Calculations on LuAlO3 in Pnma with DFT-r2SCAN yield a volume per atom of 9.9 Å^3/atom.

Calculations on BeSr2O3 in Cmce, orthorhombic with DFT-r2SCAN yield a formation energy from the elements of -2.97 eV atom⁻¹.

Calculations on KAsS2 in P1, triclinic (without spin polarization) with DFT-r2SCAN yield a formation energy from the elements of -0.77 eV atom⁻¹.

With r2SCAN+rVV10, we obtain for HgCuPbAgTe4 in I-4, tetragonal a modulus of elasticity in shear of 13 GPa and a Young's modulus of 36 GPa.

Calculations on Ni5Si2 in P4/mmm with DFT-r2SCAN yield a modulus of elasticity in shear of 104 GPa and a Young's modulus of 268 GPa.

Calculations on IrU in Cmcm, orthorhombic with DFT-r2SCAN yield a formation energy from the elements of -0.68 eV atom⁻¹.

Calculations on YWN2 in C2/m with DFT-HSE06 yield a theoretical band-gap energy of 0.00 eV.

Calculations on NbGaGe in Fdd2 with r2SCAN+rVV10 yield a volume per atom of 16.1 Å^3/atom.

Calculations on Mo on Ta's site in ZrTaN3 in Pnma with the study of a defect (r2SCAN, against HSE06's band edges) yield a defect formation energy at mid-gap under the most favorable growth conditions of 0.42 eV and a formation energy of the defect on its preferred site (Fermi level at midgap, most favourable chemical potentials) of 0.42 eV.

Calculations on Al4CoU in P-62m, hexagonal with DFT-r2SCAN yield a formation energy from the elements of -0.35 eV atom⁻¹.

Calculations on HfNCl in R-3m, rhombohedral with r2SCAN+rVV10 yield a volume per atom of 16.9 Å^3/atom.

Calculations on Ti3O5 in C2/m, monoclinic with r2SCAN+rVV10 yield a bulk modulus B0 of 186 GPa.